{"formula": "CH₃CH(CH₃)NCH₂(ads) on NiSi(111) with Ni/Si termination", "xc": "detailed balance with unit sticking on rev-vdW-DF2", "remark": "this method missed its lab check on binding energies", "log10 of the desorption rate constant in s⁻¹ (200 °C)": -7.2, "log10 of the desorption rate constant in s⁻¹ (300 °C)": -2.7, "log10 of the desorption rate constant in s⁻¹ (400 °C)": 0.4}
{"formula": "t-phase Hf₀.₅Zr₀.₅O₂ (space group P42/nmc) with 25 cation% Ge", "case": "stress-free, one quasi-random Hf12Zr12Ge8O64 cell", "xc": "PBEsol", "remark": "not checked against measurements; the tetragonal cell is distorted, and is tetragonal only on average; the cell is held, and may deform if free", "mean optical permittivity": 5.14}
{"formula": "amorphous indium gallium zinc oxide with an atomic ratio of In:Ga:Zn = 1:1:2", "case": "Ga atom (with a share of the trapped electrons; neighbours O at 1.88, 1.90 and 1.91 Å; nearest metal Zn at 2.68 Å; 1.43 Å from the defect) at an O vacancy (charge 0; the missing O was bonded to 1 Ga and 3 Zn; nearest metals Ga at 1.4 Å, Zn at 1.7 Å, Zn at 2.0 Å, Zn at 2.2 Å and In at 2.9 Å)", "xc": "LAK on r²SCAN geometries", "remark": "such values missed their lab check; a learned potential made the glass", "quadrupole coupling C_Q of ⁷¹Ga [MHz]": 11.6, "field-gradient asymmetry η": 0.21}
{"formula": "zinc blende GaSb", "sg": "F4̄3m, No. 216", "case": "C_Ga defect, with the pure elements as reservoirs", "xc": "r²SCAN+rVV10 with HSE06 band edges", "remark": "an unsure finite-size correction; a lower state may be missing; not checked against measurements", "formation energy with Fermi level in mid gap [eV]": 4.52, "most stable charge with Fermi level in mid gap [e]": 0.00}
{"formula": "trigonal YOF", "case": "C_O defect", "xc": "r2SCAN", "remark": "the spin is unsure", "unpaired electrons (charge +6)": 0.0, "unpaired electrons (charge +4)": 0.0, "unpaired electrons (charge +2)": 2, "unpaired electrons (charge +1)": 1, "unpaired electrons (charge 0)": 2, "unpaired electrons (charge -1)": 1}
{"formula": "the gas-phase dissociation POI2⁻ → PI2⁻ + O", "xc": "ωB97M-V//ωB97X-D3(BJ)", "remark": "not checked against measurements", "dissociation energy at 0 K [eV]": 6.56}
{"formula": "amorphous indium gallium oxide with an atomic In:Ga ratio of 3:1", "case": "O atom (bonded to 2 In and 1 Ga; 2.95 Å from the defect) at an O vacancy holding one H (charge +1; as H on metal; the missing O was bonded to 3 In and 1 Ga; nearest metals In at 2.1 Å, In at 2.4 Å, In at 2.5 Å, Ga at 3.2 Å and Ga at 3.4 Å)", "xc": "HSE06 on r²SCAN geometries", "remark": "such values missed their lab check; a learned potential made the glass; includes a lasting rearrangement of the glass", "quadrupole coupling C_Q of ¹⁷O [MHz]": 5.26}
{"formula": "clean bixbyite In₂O₃(111) surface", "case": "C atom (in C5H7O2; bonded to H and 2 C) of reacted acetylacetone (enol) (split into C5H7O2 (on In) and H (on O)), coverage 0.56 per nm²", "xc": "PBEsol ΔSCF on r²SCAN+rVV10 geometries", "remark": "other products may be lower", "core-level C 1s binding energy (from the vacuum level of the adsorbate-free surface, calibrated to one measured line) [eV]": 289.59}
{"formula": "bare (111) face of copper", "case": "reaction HfI4 → HfI3* + I* at a full inhibitor layer of 3-hexyne (bound by hexyne → C6H9* + ½ H2; 2.7 per nm²), 1.48 nm² cell, gas at 10 Pa", "xc": "transition-state theory on optB88-vdW//r²SCAN+rVV10", "remark": "not checked against measurements; the inhibitors move aside, over an unknown barrier; the product can fall back, so it assumes a further step that takes 1 s; with estimated vibrations", "log10 of the net rate per site in s⁻¹, ignoring competing reactions (150 °C)": -2.2, "log10 of the net rate per site in s⁻¹, ignoring competing reactions (250 °C)": -3.9, "log10 of the net rate per site in s⁻¹, ignoring competing reactions (350 °C)": -5.4}
{"formula": "a-Si₃N₄ slab terminated by NH₂ (4.3 nm⁻²) and NH (4.3 nm⁻²)", "case": "reaction [C2H3O2]* + RuCpEt(CO)2 → [C2H3O2]Ru(C5H5)Et(CO)* + CO (RuCpEt(CO)2 = dicarbonyl(cyclopentadienyl)(ethyl)ruthenium) at a full inhibitor layer of acetic acid (bound by AcOH + NH2* → C2H3O2* + NH3; 4.3 per nm²), 1.16 nm² cell", "xc": "rev-vdW-DF2//r²SCAN+rVV10", "remark": "not checked against measurements; from a constrained structure, not a true saddle; its edge-sharing tetrahedra may be unusually reactive; one patch of a glass that a learned potential made; the slab has a lower form", "transition-state energy (relative to the separated reactants) [eV]": 1.46, "activation barrier (from the adsorbed state) [eV]": 2.19}
{"formula": "HfF₄ (100)", "case": "reaction HfI3* + F* + SiI4(g) → HfI4* + SiFI3(g) at a top Hf atom (originally bonded to 6 F), 1.52 nm² cell", "xc": "HSE06-D3(BJ)//r²SCAN+rVV10", "remark": "not checked against measurements", "reaction energy of the ligand's uptake [eV]": 0.52}
{"formula": "Ga-doped stepped Mo(321) (one dopant atom on the Mo site 4.0 Å below the surface)", "xc": "rev-vdW-DF2", "height of Ga above the clean surface's top atoms [Å]": -4.03, "displacement of Ga from the lattice site [Å]": 0.03, "distance from Ga to the nearest Mo [Å]": 2.74, "Bader charge of Ga [e]": -0.16, "largest displacement of a host atom [Å]": 0.06}
{"formula": "(3-dimethylaminopropyl)dimethylindium adsorbed on bare amorphous InGaZnO4", "case": "coverage 0.86 per nm², intact", "xc": "r²SCAN+rVV10", "remark": "partly dissociated, with a bond stretched by over 18%; one small patch, and a learned potential made the glass; at best metastable, as a reacted form is lower in r2SCAN+rVV10", "net Bader charge on the adsorbate [e]": 0.34, "vacuum level shift on adsorption [eV]": -2.02}
{"formula": "otherwise H-covered Si(001) with a (2×1) reconstruction", "case": "reaction SiCl4(g) → SiCl3* + Cl* (dissociative adsorption; SiCl3 goes to the Ge atom and Cl to the Si atom) at neighbouring atoms of two dimers in one row (bare Si and bare Ge), 2.36 nm² cell", "xc": "transition-state theory on rev-vdW-DF2//r²SCAN+rVV10", "remark": "r2SCAN+rVV10 missed its lab check on barriers", "log10 of the rate constant of crossing the barrier in s⁻¹ (from the adsorbed state, 800 °C)": 11.5, "log10 of the rate constant of crossing the barrier in s⁻¹ (from the adsorbed state, 1000 °C)": 11.6}
{"formula": "a single W adatom on monolayer MoTe2", "xc": "PBEsol", "remark": "the same calculation in r2SCAN+rVV10 missed its lab check on barriers; the adatom is metastable, as it's lower once it enters or rearranges the surface; it may sink or react before it hops", "hopping diffusion barrier in the easiest direction [eV]": 0.544}
{"formula": "isolated neutral Nb–Sn atom pair", "case": "lowest electronic state found, positive if the Sn end is positive", "xc": "scalar-relativistic r²SCAN", "dipole moment (0.35 Å apart) [D]": -4.32, "dipole moment (0.4 Å apart) [D]": -1.41, "dipole moment (0.45 Å apart) [D]": -2.56, "dipole moment (0.5 Å apart) [D]": -4.11, "dipole moment (0.6 Å apart) [D]": -4.77, "dipole moment (0.7 Å apart) [D]": -4.16}
{"formula": "bare W(110)", "case": "reaction [C5H7O2]* + Mo(NtBu)2(NMe2)2 → NMe2* + [C5H7O2]Mo(NtBu)2(NMe2)* (Mo(NtBu)2(NMe2)2 = bis(tert-butylimido)bis(dimethylamido)molybdenum) at a full inhibitor layer of acetylacetone (enol) (bound by Hacac → C5H7O2* + ½ H2; 2.7 per nm²), less one molecule per cell,, 1.48 nm² cell, gas at 10 Pa", "xc": "transition-state theory on optB88-vdW//r²SCAN+rVV10", "remark": "not checked against measurements; from a constrained structure, not a true saddle; with estimated vibrations", "log10 of the rate constant of the reaction from the adsorbed state in s⁻¹ (250 °C)": -5.4}
{"formula": "α-cristobalite SiO2(101) with 4.9 single silanols per nm²", "case": "O atom (in C6H20HfN3O3Sn; bonded to Hf and Sn; accepting an H bond from O) of the adsorbed product of the step Sn-O-H* + Hf(NMe2)4 → Sn-O-Hf(NMe2)3* + HNMe2 (earlier: SnCl4 binds at O-H and loses Cl as HCl, then H2O replaces the grafted group's Cl with OH, releasing HCl (three times)), coverage 0.61 per nm²", "xc": "PBEsol ΔSCF on r²SCAN+rVV10 geometries", "remark": "not checked against measurements; the product may have lower forms", "core-level O 1s binding-energy shift (relative to O bonded to 2 H in gaseous H2O) [eV]": -3.91}
{"formula": "fifth intermediate in the aqueous cleavage of the Si-N bond of Si(NH2)2F-NHSiH3 (a cluster model of silicon nitride) by water (helped by HF)", "case": "3 further explicit waters, etchant at 1 mol/L, associative path; at this point: adduct", "xc": "B3LYP-D4/C-PCM", "Si-N distance (bond to the leaving group) [Å]": 1.791}
{"formula": "NH₂NH on Ir(211)", "xc": "r²SCAN+rVV10//rev-vdW-DF2", "remark": "the same calculation in rev-vdW-DF2 missed its lab check", "formation energy (against NH3(g) and H2(g)) [eV]": -0.01}
{"formula": "cleavage of hydrogen from surface-bound SiHF₂, with SiF₂ and H both staying adsorbed, on NiSi₂(111) terminated by silicon", "xc": "RPBE//rev-vdW-DF2", "activation barrier from the adsorbed reactant [eV]": 0.93}
{"formula": "single Mo adatom on 1.5% biaxially tensile-strained Ti(0001)", "xc": "transition-state theory on PBEsol", "remark": "not checked against measurements; functionals disagree on its spin; the prefactor is assumed, and may be tenfold off", "rate per path of exchange with a surface atom (25 °C) [s⁻¹]": 1.1e+06, "rate per path of exchange with a surface atom (100 °C) [s⁻¹]": 1.9e+07, "rate per path of exchange with a surface atom (250 °C) [s⁻¹]": 5.1e+08, "rate per path of exchange with a surface atom (400 °C) [s⁻¹]": 3.2e+09}
{"formula": "diamond cubic Si", "sg": "Fd-3m", "case": "interstitial Hf, net spin 3 μB at charge +1 and 2 μB at charge 0", "xc": "HISS", "remark": "the spin is unsure; from an extrapolated curve; such barriers missed their lab check, and real ones can be far lower", "classical capture barrier from the configuration-coordinate curves (electron capture at charge +1) [eV]": 0.18}
{"formula": "Cu at the coincidence interface of Mo(110) with TiN(001)", "case": "substituting on the most open Mo site, one solute atom per 0.84 nm², matched at 12:10 surface cells, rotated by 26.2°, TiN strained by -1.9% and -4.1%", "xc": "r2SCAN", "remark": "not checked against measurements; an idealized interface, with no sites tried inside the TiN", "segregation energy from a substitutional site in bulk Mo (negative if bound) [eV]": -0.42}
{"formula": "SiO₂ on Si₀.₇₅Ge₀.₂₅(110) coherently strained to Si", "case": "Si dangling bond (backed by three Si, a centre of the Pb family) near the interface, 0.9 Å into the Si0.75Ge0.25 from interface 1, total charge 0, reaction: Si• + HCl → Si-Cl + H", "xc": "LC-ωPBE", "remark": "one path at one site in one model; the released atom ends up bonded, not free; not checked against measurements", "forward barrier [eV]": 0.38}
{"formula": "gas-phase dissociative ionization e⁻ + AlMe2(dmae) → AlMe2 + dmae⁺ (rearranged) + 2 e⁻", "case": "dmae: 2-dimethylaminoethoxo", "xc": "r²SCAN-D4//ωB97X-D3(BJ)", "remark": "not checked against measurements", "thermochemical threshold energy at 0 K [eV]": 10.65}
{"formula": "WSi₂", "sg": "I4/mmm, No. 139", "case": "dissolved Ta, rich limits set by the pure elements or spontaneous vacancies, ignoring other compounds", "xc": "PBEsol on r²SCAN geometries", "remark": "the same calculation in r2SCAN missed its lab check; may not be converged with the cell's size; this route is in doubt", "equilibrium activation energy of diffusion by W vacancies, from its most stable site (W-rich) [eV]": 10.09, "equilibrium activation energy of diffusion by W vacancies, from its most stable site (Si-rich) [eV]": 8.75}
{"formula": "wurtzite GaN with Ca on 33.3% of the cation sites and Nb on 16.7% of the cation sites", "case": "stress-free, one quasi-random Ga24Ca16Nb8N48 cell, single domain", "xc": "HSE06", "remark": "the same calculation in r2SCAN+rVV10 missed its lab check; functionals disagree widely", "piezoelectric constant d33,f of a clamped film (along c) [pm/V]": 1.11}
{"formula": "gaseous benzaldehyde", "case": "O atom (bonded to C), isolated molecule", "xc": "RPBE ΔSCF on r²SCAN+rVV10 geometries", "core-level O 1s binding energy (from the vacuum level, calibrated to one measured line) [eV]": 537.31, "core-level O 1s binding-energy shift (relative to O bonded to 2 H in gaseous H2O) [eV]": -2.59}
{"formula": "O vacancy near the amorphous SiO₂/amorphous InGaZnO₄ interface", "case": "1.2 Å into the amorphous InGaZnO4 from interface 2, total charge +2, reaction: H in the O vacancy + H on a nearby anion → the vacancy + H2", "xc": "r²SCAN + transition-state theory with a kT/h prefactor", "remark": "one path at one site in one model; the bonds that change differ from those named; may include a change elsewhere in the stack; the reactants have a lower arrangement; not checked against measurements", "log10 of the zero-point-corrected forward rate per second (at 125 °C)": 4.3, "log10 of the zero-point-corrected forward rate per second (at 400 °C)": 8.1}
{"formula": "atomic N adsorbed on diamond(100)-(2×1), with one H on each dimer atom", "case": "coverage 0.99 per nm²", "xc": "rev-vdW-DF2//r²SCAN+rVV10", "remark": "not checked against measurements; at best metastable, as a reacted form is lower in r2SCAN+rVV10", "adsorption energy (negative if bound) [eV]": -0.11, "adsorption energy (against half a free N2 molecule) [eV]": 5.04}
{"formula": "gas-phase reaction RuF3 + H2 → RuHF2 + HF", "xc": "PBE0-D3(BJ)", "remark": "not checked against measurements", "reaction enthalpy at 298 K [kJ/mol]": -53.8, "reaction entropy at 298 K and 1 bar [J/(mol K)]": 17}